CCSD(T) with measured sublimation enthalpies and rev-vdW-DF2's formation energy of the solid run on reaction NiCp2(g) + SiH3CH3(g) → NiSi(s) + 2 CpH(g) + 1/2 C2H4(g) + H2(g) finished: ΔH(298 K) of reaction = -0.56 eV
CCSD(T) with measured sublimation enthalpies and rev-vdW-DF2's formation energy of the solid run on the reaction Ni(CH2CHCH2)Cp(g) + Si2H6(g) → NiSi2(s) + 4 C2H2(g) + 4 H2(g) finished: ΔH(298 K) of reaction = 5.67 eV
CCSD(T) with measured sublimation enthalpies run on reaction Ru(CH3)Cp(CO)2(g) + 7 O2(g) → Ru(s) + 8 CO2(g) + 4 H2(g) finished: ΔH(298 K) of reaction = -30.59 eV
ωB97M-V with measured sublimation enthalpies and rev-vdW-DF2's formation energy of the solid run on the reaction Co(iPr-amd)2(g) + Al(C2H5)3(g) → CoAl(s) + 2 CH3CN(g) + 8 C2H4(g) + 2 HCN(g) + 9/2 H2(g), iPr-amd: N,N'-diisopropylacetamidinate (remark: this method missed its lab check) finished: ΔH(298 K) of reaction = 10.01 eV
ωB97M(2) with measured sublimation enthalpies run on reaction Cu(dmap)2(g) + H2(g) → Cu(s) + 2 Hdmap(g), Hdmap: 1-dimethylamino-2-propanol, dmap: 1-dimethylamino-2-propoxide (remark: the same calculation in ωB97M-V missed its lab check) finished: ΔH(298 K) of reaction = -1.18 eV
ωB97M(2) with measured sublimation enthalpies and rev-vdW-DF2's formation energy of the solid run on reaction 2 Ni(Me-amd)2(g) + SiH4(g) → Ni2Si(s) + 4 CH3CHNCH3(g) + 4 HCN(g) + 4 H2(g), Me-amd: N,N'-dimethylacetamidinate (remark: the same calculation in ωB97M-V missed its lab check) finished: ΔH(298 K) of reaction = 3.51 eV
CCSD(T) with measured sublimation enthalpies run on the reaction Rh(hfac)(CO)2(g) + 1/2 SiH4(g) → Rh(s) + 1/2 SiH3OC(CF3)(CHC(CF3)(O))(g) + 1/2 Hhfac(g) + 2 CO(g), Hhfac: hexafluoroacetylacetone (enol), hfac: hexafluoroacetylacetonate finished: ΔH(298 K) of reaction = 0.31 eV
CCSD(T) with measured sublimation enthalpies run on reaction Mo(CH2CHCH2)Cp(CO)2(g) + 3 chd(g) → Mo(s) + 3 C6H6(g) + 8/3 CH3CHCH2(g) + 2 CO(g), chd: 1,3-cyclohexadiene finished: ΔH(298 K) of reaction = -1.06 eV
ωB97M-V with measured sublimation enthalpies and rev-vdW-DF2's formation energy of the solid run on reaction 3 RhCl(PF3)2(g) + 11/2 SiH3CH3(g) → Rh3Si4(s) + 6 PF3(g) + 3/2 SiCl2(g) + 33/4 H2(g) + 11/2 CH3(g) (remark: this method missed its lab check) finished: ΔH(298 K) of reaction = 4.16 eV
ωB97M(2) with measured sublimation enthalpies and rev-vdW-DF2's formation energy of the solid run on reaction Cu(dmap)2(g) + 2 Al(C2H5)3(g) → CuAl2(s) + Hdmap(g) + CH3N(CH3)CH2C(CH3)O(g) + 6 C2H4(g) + 3 H2(g), Hdmap: 1-dimethylamino-2-propanol, dmap: 1-dimethylamino-2-propoxide (remark: the same calculation in ωB97M-V missed its lab check) finished: ΔH(298 K) of reaction = 4.11 eV
CCSD(T) with measured sublimation enthalpies run on reaction Ir(MeCp)(cod)(g) + 75/2 H2O2(g) → Ir(s) + 14 CO2(g) + 47 H2O(g), cod: 1,5-cyclooctadiene finished: ΔH(298 K) of reaction = -124.17 eV
ωB97M-V with measured sublimation enthalpies and rev-vdW-DF2's formation energy of the solid run on reaction Ru(tmm)(CO)3(g) + 4 SiHCl3(g) → RuSi(s) + 3 SiCl4(g) + 2 C2H2(g) + 3 CO(g) + 3 H2(g), tmm: trimethylenemethane (remark: this method missed its lab check) finished: ΔH(298 K) of reaction = 3.81 eV
ωB97M-V with measured sublimation enthalpies and rev-vdW-DF2's formation energy of the solid run on reaction TiBr4(g) + 7/2 [AlCl3]2(g) + 13/2 H2(g) → Al3Ti(s) + 4 AlBrCl2(g) + 13 HCl(g) (remark: this method missed its lab check) finished: ΔH(298 K) of reaction = 16.22 eV
CCSD(T) with measured sublimation enthalpies and rev-vdW-DF2's formation energy of the solid run on reaction MoH2Cp2(g) + 2 SiH3N(CH3)2(g) → MoSi2(s) + 2 CH3NCH2(g) + 5 C2H2(g) + 5 H2(g) finished: ΔH(298 K) of reaction = 9.80 eV
ωB97M(2) with measured sublimation enthalpies and rev-vdW-DF2's formation energy of the solid run on reaction NbCl5(g) + 11/2 Si2Cl6(g) + H2(g) → NbSi2(s) + 9 SiCl4(g) + 2 HCl(g) (remark: the same calculation in ωB97M-V missed its lab check) finished: ΔH(298 K) of reaction = -2.56 eV
CCSD(T) with measured sublimation enthalpies and rev-vdW-DF2's formation energy of the solid run on reaction Ru(acac)2(CO)2(g) + 4 Al(CH3)2Cl(g) + H2(g) → RuAl2(s) + 2 Al(CH3)Cl2(g) + 2 CH3CCC(CH3)O(g) + 2 CO(g) + 6 CH3(g) + 2 H2O(g), acac: acetylacetonate finished: ΔH(298 K) of reaction = 13.06 eV
ωB97M(2) with measured sublimation enthalpies and rev-vdW-DF2's formation energy of the solid run on reaction Ni(PF3)4(g) + 1/2 [AlI3]2(g) + 3/2 H2(g) → NiAl(s) + 4 PF3(g) + 3 HI(g) (remark: the same calculation in ωB97M-V missed its lab check) finished: ΔH(298 K) of reaction = 5.84 eV
ωB97M-V with measured sublimation enthalpies and rev-vdW-DF2's formation energy of the solid run on reaction Ti(N(CH3)2)4(g) + 1/2 [AlCl3]2(g) + 3/2 H2(g) → TiAl(s) + 2 HN(CH3)2(g) + 2 CH3NCH2(g) + 3 HCl(g) (remark: this method missed its lab check) finished: ΔH(298 K) of reaction = 6.18 eV
ωB97M(2) with measured sublimation enthalpies and rev-vdW-DF2's formation energy of the solid run on reaction TiI4(g) + 10/3 SiH3CH3(g) → TiSi2(s) + 4/3 SiI3CH3(g) + 4 H2(g) + 2 CH4(g) (remark: the same calculation in ωB97M-V missed its lab check) finished: ΔH(298 K) of reaction = -1.19 eV
ωB97M-V with measured sublimation enthalpies and rev-vdW-DF2's formation energy of the solid run on reaction TaI5(g) + 14 AlH(CH3)2(g) → Al3Ta(s) + 15/2 Al(CH3)3(g) + 2 Al(CH3)2I(g) + 3/2 Al(CH3)I2(g) + 7 H2(g) (remark: this method missed its lab check) finished: ΔH(298 K) of reaction = -9.86 eV